WAl (space group Cmmm)
functional: rev-vdW-DF2
remark: without LO-TO splitting
top zone-centre optical mode: 353 cm^-1

YScAlN3 (space group P3m1), +2.4% uniaxial strain along [1-100], other dimensions held
functional: PET-OMAD-S (machine-learned potential)
remark: without LO-TO splitting
top zone-centre optical mode: 661 cm^-1

wurtzite cadmium(II) selenide, -1% strain applied along the [0001] axis
functional: GGA-PBE
remark: without LO-TO splitting
top zone-centre optical mode: 176 cm^-1

InAlP2 (space group P3m1), +1% biaxial strain in the (0001) plane
functional: GGA-PBE
remark: without LO-TO splitting
top zone-centre optical mode: 418 cm^-1